DFT results

* Al2AsSb [P-4m2]: DFT (r2SCAN) volume 26 Å³/atom